Calculated properties

Calculations on mercury aluminum sulfide (HgAl2S4) in I-4 with r2SCAN+rVV10 yield a heat of formation of -0.99 eV atom⁻¹.
Calculations on S3O4Cl6 in C2 with r2SCAN+D4 yield a heat of formation of -0.56 eV atom⁻¹.
Calculations on cesium rubidium oxide (CsRbO) in Pnma with r²SCAN yield a heat of formation of -1.06 eV atom⁻¹.
With r2SCAN+rVV10, we obtain for sodium chromium molybdenum nitride (Na2CrMoN4) in I-4 a heat of formation of -0.55 eV atom⁻¹.
With GGA-PBE, we obtain for NaPd2AuSb in P4/nmm a heat of formation of -0.30 eV atom⁻¹.
With r2SCAN+D4, we obtain for PSF3 in P-3m1 a heat of formation of -2.11 eV atom⁻¹.
Calculations on scandium manganese boride (ScMnB4) in Cmmm with r²SCAN yield a heat of formation of -0.70 eV atom⁻¹.
Calculations on T1-phase NbNaO3 in Cmcm with GGA-PBE yield a heat of formation of -2.49 eV atom⁻¹. When NbNaO3 (Pbcm) is measured, the formation enthalpy is -1315.9 kJ/mol (298 K).
With HSE, we obtain for lutetium silver fluoride (LuAgF4) in P2_1/m a heat of formation of -3.17 eV atom⁻¹.
With r²SCAN, we obtain for zirconium copper phosphide (ZrCuP) in Pnma a heat of formation of -0.90 eV atom⁻¹.
Calculations on AlCuGeSe4 in I-4 with HSE yield a heat of formation of -0.60 eV atom⁻¹.
Calculations on La(OH)3·H2O in Pm with r2SCAN+rVV10 yield a heat of formation of -1.76 eV atom⁻¹.
Calculations on Rb2Ni(PO4)(OH) in Cc with r²SCAN yield a heat of formation of -1.92 eV atom⁻¹.
Calculations on intermetallic MnNi2Al3 in P-3m1 with r²SCAN yield a heat of formation of -0.50 eV atom⁻¹.
With GGA-PBE, we obtain for AgCl2 in Pbca a heat of formation of -0.37 eV atom⁻¹.
With r2SCAN+U, we obtain for Ni2Mg4SiO8 in I4/mmm a heat of formation of -2.58 eV atom⁻¹.
With GGA-PBE, we obtain for V2ScB2O in Cmmm a heat of formation of -1.39 eV atom⁻¹.
With r2SCANh, we obtain for MoO8P2 in P1 a heat of formation of -2.16 eV atom⁻¹.
Calculations on C2H8B6O9 in P3_121 with r2SCAN+rVV10 yield a heat of formation of -1.61 eV atom⁻¹.
With GGA-PBE, we obtain for Na5IO6 in C2/m a heat of formation of -1.29 eV atom⁻¹.
Calculations on chromium fluoride (Cr2F5) in P-1 with r2SCAN+U yield a heat of formation of -2.87 eV atom⁻¹.
With r²SCAN, we obtain for intermetallic Zr9Ni11 in I4/m a heat of formation of -0.36 eV atom⁻¹.
Calculations on samarium nickel oxide (SmNiO3) in Pnma with GGA-PBE yield a heat of formation of -2.13 eV atom⁻¹.
With r²SCAN, we obtain for cerium iridium boride (CeIrB) in P2_12_12_1 a heat of formation of -0.72 eV atom⁻¹.
With r²SCAN, we obtain for copper scandium oxide (CuScO3) in R-3 a heat of formation of -2.11 eV atom⁻¹.
With r2SCAN+U, we obtain for lithium iron oxide (Li5Fe3O8) in P1 a heat of formation of -1.86 eV atom⁻¹.
Calculations on intermetallic Lu5Pb3 in P6_3/mcm with r²SCAN yield a heat of formation of -0.58 eV atom⁻¹.
With r²SCAN, we obtain for EuLiBrCl2 in Pnma a heat of formation of -2.34 eV atom⁻¹.
Calculations on zinc iron molybdenum oxide (Zn2Fe3MoO8) in Cm with HSE yield a heat of formation of -1.70 eV atom⁻¹.
With r²SCAN, we obtain for barium cobalt oxide (Ba8Co8O23) in Amm2 a heat of formation of -2.03 eV atom⁻¹.
Calculations on GdLiN2H2 in R-3m with r2SCAN+rVV10 yield a heat of formation of -0.92 eV atom⁻¹.
With r²SCAN, we obtain for intermetallic LiSrCa2Ag in Amm2 a heat of formation of -0.12 eV atom⁻¹.